DFT results

[r2SCAN] Cs2BaNpO6 [Fm-3m]: local magnetic moment on Np = 0.04 Bohr magnetons, local magnetic moment on O = 0.14 Bohr magnetons
[r2SCAN+U] CuFeO3 [R-3]: local magnetic moment on Cu = -0.93 Bohr magnetons, local magnetic moment on Fe = 3.82 Bohr magnetons, local magnetic moment on O = -0.09 Bohr magnetons
[r2SCAN] ThFe₅P₃ [Pnma, #62]: local magnetic moment on Th = -0.14 Bohr magnetons
[r2SCAN] SnV₄Se₈ [F4̄3m, #216]: local magnetic moment on V = 1.85 Bohr magnetons